DFT results

According to r²SCAN, Ta-site Ir (Ir_Ta) in rhombohedral TaLaBa2O6 in R-3 (1 in 4) has a M_tot per cell of 2 μ_B.

According to r²SCAN+D3(BJ), O-site N (N_O) (site 1 of 3) in orthorhombic V3O7 (trivanadium heptaoxide) in Pmmn (1 in 28) has a M_tot per cell of 3 μ_B and a maximum atom-resolved spin moment of 0.631 μ_B.

According to GGA-PBEsol, S-site N (N_S) (site 1 of 5) in monoclinic Zn6HgS5Se2 in Cm (1 in 15) (remark: doubtful: it relaxed to a cell whose proportions differ from the given one's by over 8%) has a M_tot per cell of 0.152 μ_B and a maximum atom-resolved spin moment of 0.027 μ_B.

At the GGA-PBEsol level, a neutral vacant Li site (Va_Li) (site 3 of 3) in monoclinic TaLi2O3 in C2/m (36-atom cell) (remark: doubtful: the moment doesn't fit the electron count, so bands are partly filled on this k-mesh) shows a M_tot per cell of 0.687 μ_B and a maximum atom-resolved spin moment of 0.053 μ_B.

At the HSE level, W substituting for Mo (site 2 of 2) in Cu3Mo2O9 in P-1 (1 in 4) (remark: doubtful: two programs disagree under PBEsol) shows a M_tot per cell of 6 μ_B.

According to LDA, Zn-site Fe (Fe_Zn) (site 3 of 6) in triclinic ordered ZnS0.125Se0.875 in P1 (1 in 24) has a M_tot per cell of 3.999 μ_B and a maximum atom-resolved spin moment of 3.092 μ_B.

According to rVV10, Al substituting for Pb in PbGeI4 in C2/m (16.7% Al) has a M_tot per cell of 1 μ_B and a maximum atom-resolved spin moment of 0.388 μ_B.

According to PBEsol+U, the neutral Cu interstitial (Cu_i) in rhombohedral BiSc2LiO6 in R3 (40-atom cell) has a M_tot per cell of 1 μ_B and a maximum atom-resolved spin moment of 0.624 μ_B.

At the r²SCAN level, Ti-site Sc (Sc_Ti) in orthorhombic TiZrMgO5 in Cmc21 (1 in 6) shows a M_tot per cell of 1 μ_B and a maximum atom-resolved spin moment of 0.437 μ_B.

According to r²SCAN, rhenium incorporated on the tin sublattice in calcium orthostannate in Pbam, #55 (1 out of 4) has a M_tot per cell of 3 μ_B.

According to TPSS, a neutral F interstitial in ScAl2N3 in Cm (36-atom cell) has a M_tot per cell of 1 μ_B and a maximum atom-resolved spin moment of 0.399 μ_B.

At the r²SCAN+D3(BJ) level, Cr substituting for Si (site 1 of 2) in SiSe2 in P21/c (1 in 8) shows a M_tot per cell of 2 μ_B and a maximum atom-resolved spin moment of 2.292 μ_B.

According to HSE12s, Li substituting for Co (site 3 of 3) in Co3TeO6 in R3 (1 in 12) (remark: not the ground state) has a M_tot per cell of 32 μ_B and a maximum atom-resolved spin moment of 2.705 μ_B.

At the r²SCAN level, Br substituting for Se (site 2 of 3) in Rb2Sb2SSe3 in P1 (1 in 12) shows a M_tot per cell of 1 μ_B and a maximum atom-resolved spin moment of 0.302 μ_B.

At the r²SCAN level, S-site P (P_S) (next to 1 Cd and 3 Mg) in monoclinic ordered Mg0.4Cd0.6S0.6Se0.4 in Cm (1 in 9) shows a M_tot per cell of 1 μ_B and a maximum atom-resolved spin moment of 0.450 μ_B.

According to vdW-DF2, W substituting for Sn in pyrite-type SnO2 in Pa-3 (1 in 8) (remark: doubtful: the moment doesn't fit the electron count, so bands are partly filled on this k-mesh) has a M_tot per cell of 1 μ_B and a maximum atom-resolved spin moment of 0.602 μ_B.

At the r²SCAN+rVV10 level, a neutral Li-on-Co antisite (Li_Co) in trigonal CoLiNa2H6 in P-3m1 (60-atom cell) shows a M_tot per cell of 2 μ_B and a maximum atom-resolved spin moment of 0.215 μ_B.

At the r²SCAN level, a neutral Cs-on-Sr antisite (Cs_Sr) in tetragonal CsSrF3 (cesium strontium trifluoride) in P4/mbm (40-atom cell) shows a M_tot per cell of 1 μ_B and a maximum atom-resolved spin moment of 0.170 μ_B.

According to GGA-PBEsol, Ga-site Sn (Sn_Ga) in monoclinic GaZn2AgSe4 in Pm (1 in 4) (remark: doubtful: the moment doesn't fit the electron count, so bands are partly filled on this k-mesh) has a M_tot per cell of 0.853 μ_B and a maximum atom-resolved spin moment of 0.130 μ_B.

According to AM05, a neutral Ga vacancy (site 1 of 6) in Ga6P3As2Sb in Pmm2 (24-atom cell) (remark: doubtful) has a M_tot per cell of 0.028 μ_B and a maximum atom-resolved spin moment of 0.009 μ_B.

According to r²SCAN, O-site F (F_O) (site 2 of 2) in rhombohedral Zr2BiLiO6 in R3 (8.33% F) has a M_tot per cell of 1 μ_B and a maximum atom-resolved spin moment of 0.189 μ_B.

At the SCAN+rVV10 level, S-site I (I_S) (3-fold site) in monoclinic Cr2Ag2SiS6 in C2/m (1 in 18) (remark: not the ground state) shows a M_tot per cell of 17 μ_B and a maximum atom-resolved spin moment of 2.849 μ_B.

At the r²SCAN level, In substituting for Cd (site 1 of 5) in Cd5STe4 in Cm (1 in 15) (remark: doubtful: the moment doesn't fit the electron count, so bands are partly filled on this k-mesh) shows a M_tot per cell of 0.556 μ_B and a maximum atom-resolved spin moment of 0.074 μ_B.

At the r²SCAN level, Si-site Mn (Mn_Si) in triclinic ordered Ge0.875Si0.125 in P1 (1 in 4) (remark: doubtful: the moment doesn't fit the electron count, so bands are partly filled on this k-mesh) shows a M_tot per cell of 3.227 μ_B and a maximum atom-resolved spin moment of 3.753 μ_B.

At the r²SCAN level, Co substituting for Fe in Ca2LaFeO6 in R-3 (1 in 4) (remark: not the ground state) shows a M_tot per cell of 11 μ_B and a maximum atom-resolved spin moment of 2.559 μ_B.

According to LDA, W-site Ag (Ag_W) in hexagonal tungstia in P6/mmm (16.7% Ag) (remark: doubtful: the moment doesn't fit the electron count, so bands are partly filled on this k-mesh) has a M_tot per cell of 0.630 μ_B and a maximum atom-resolved spin moment of 0.040 μ_B.

According to GGA-PBEsol, a neutral vacant S site (Va_S) (next to 1 Al, 2 Cr and 1 Zn) in orthorhombic AlCrZnS4 in Imma (28-atom cell) has a M_tot per cell of 12 μ_B and a maximum atom-resolved spin moment of 2.756 μ_B.

At the r²SCAN level, Se-site I (I_Se) in tetragonal CuKCs4O2Se in P4/mmm (1 in 4) (remark: doubtful: the moment doesn't fit the electron count, so bands are partly filled on this k-mesh) shows a M_tot per cell of 0.750 μ_B and a maximum atom-resolved spin moment of 0.009 μ_B.

At the rev-vdW-DF2+U level, V substituting for Si in SiWO5 in C2/c (1 in 4) shows a M_tot per cell of 1 μ_B and a maximum atom-resolved spin moment of 0.573 μ_B.

At the GGA-PBEsol level, Cd substituting for In (site 2 of 3) in In3Ga2Al3As8 in P222 (1 in 6) (remark: doubtful) shows a M_tot per cell of 0.236 μ_B and a maximum atom-resolved spin moment of 0.027 μ_B.

At the RS-DDH level, Rb substituting for Ra in Ra2ZrSnO6 in Fm-3m (1 in 8) (remark: doubtful) shows a M_tot per cell of 1 μ_B.

At the LDA level, C substituting for P (8-fold site) in Sr3Cd2P4 in C2/m (1 in 16) (remark: doubtful: the moment doesn't fit the electron count, so bands are partly filled on this k-mesh) shows a M_tot per cell of 0.564 μ_B and a maximum atom-resolved spin moment of 0.187 μ_B.